DFT results

crystal, space group, functional, volume [Å³ per atom]
scandium selenide (Sc3Se), #63, SevenNet-l3i5 (machine-learned potential), 21.8